DFT results

We ran r2SCAN meta-GGA on monoclinic CrFeB8 [P2/m] and found that its mean Fe–neighbor distance (12 nearest neighbors) is 2.139 Å and its mean Cr–neighbor distance (12 nearest neighbors) is 2.162 Å.
We ran DFT-LDA on tetragonal CuZn2BS4 [I-4] and found that its atomic volume is 16 Å³/atom.